Simulation summary

compound  case  theory  remark  Zr(film)–Mo(electrode) contacts per unit interface area [per nm²]  length of the shortest contact between zirconium in the film and molybdenum in the electrode [Å]  average Zr(film)–Mo(electrode) contact distance [Å]
a shorted capacitor of polar (Pca21) Hf0.5Zr0.5O2 (001) between Mo(110) electrodes  8 cation planes thick, ordered alloy, at -1% biaxial strain, bcc Mo strained to fit the film, abrupt single-domain model, polarization counted from cubic fluorite, at the interface that the polarization points away from  r2SCAN+rVV10  not checked against measurements  12.9  3.08  3.36